Calculated properties

Within PBEsol, with HSE06's band energies, NaBaHgBi (space group F-43m, no. 216) (carriers: holes) (remark: not converged) is found to have a size of the Seebeck coefficient with 10¹⁸ holes per cm³, by that model of 550 μV/K.
Within DFT (r2SCAN), Sr2Hf7O16 (space group R-3, no. 148) is found to have a magnetic moment of 0.00 μB/atom.